Simulation summary

Formula; Case; Functional; Remark; Result
clean tantalum (110) surface; ordered monolayer of the phosphonic acid C6H7O3P (R-PO(OH)2 → RPO3* + H2, R = phenyl); optB88-vdW on rev-vdW-DF2 geometries; "not checked against measurements; a small difference, which magnifies errors"; "reaction energy per additional molecule as coverage goes from 3.72 to 4.35 nm⁻² (negative if favourable) -4.1 eV; reaction energy per additional molecule as coverage goes from 4.35 to 5.21 nm⁻² (negative if favourable) -2.2 eV"
clean rutile TiO2 (110) surface; ordered monolayer of the phosphonic acid C12H24F3O3P (R-PO(OH)2 → RPO3H* + H*, R = 12,12,12-trifluorododecyl, H* on a surface anion); r2SCAN+rVV10 on rev-vdW-DF2 geometries; "not checked against measurements; sensitive to the slab's thickness; a small difference, which magnifies errors; at one density or more, not every molecule is bonded to the surface; at one density or more, protons moved, so the layer isn't quite the equation's product"; reaction energy per additional molecule as coverage goes from 3.49 to 3.92 nm⁻² (negative if favourable) -1.0 eV
bare wurtzite ZnO(10-10); ordered monolayer of the alcohol C8H18O (R-OH → RO* + H*, R = octyl, H* on a surface anion); rev-vdW-DF2; "not checked against measurements; a small difference, which magnifies errors; at one density or more, protons moved, so the layer isn't quite the equation's product"; "reaction energy per additional molecule as coverage goes from 2.98 to 3.98 nm⁻² (negative if favourable) -2.0 eV; reaction energy per additional molecule as coverage goes from 3.98 to 4.47 nm⁻² (negative if favourable) -1.8 eV"
clean aluminum (111) surface; ordered monolayer of the amine C12H27N (R-NH2 → RNH2*, R = dodecyl); r2SCAN+rVV10 on rev-vdW-DF2 geometries; "not checked against measurements; a thicker slab binds a little more weakly; a small difference, which magnifies errors"; "reaction energy per additional molecule as coverage goes from 3.63 to 4.15 nm⁻² (negative if favourable) -1.1 eV; reaction energy per additional molecule as coverage goes from 4.15 to 4.84 nm⁻² (negative if favourable) -1.1 eV"
bare RuO2(110); ordered monolayer of the phosphonic acid C4H11O3P (R-PO(OH)2 → RPO3H* + H*, R = butyl, H* on a surface anion); BEEF-vdW on rev-vdW-DF2 geometries; "not checked against measurements; r2SCAN+rVV10's magnetism here may be an artefact; a small difference, which magnifies errors; at one density or more, a proton has passed between the heads, so the equation gives their average form; at one density or more, without spin, though the layer may be magnetic"; reaction energy per additional molecule as coverage goes from 2.55 to 3.40 nm⁻² (negative if favourable) -1.1 eV